DFT results

Calculations on the reactant complex of the gas-phase reaction MoO2Br2 + cyclo[NHSiH2NHSiH2] → MoO2(cyclo[NSiH2NHSiH2])Br + HBr (singlet; second reactant: a molecular model of a silazane ring of two Si; surface modeled: silicon nitride) with ωB97X-D3(BJ) yield a H-Br distance (bond that the reaction forms) of 2.83 Å and a H-Br Mayer bond order (bond that the reaction forms) of 0.00.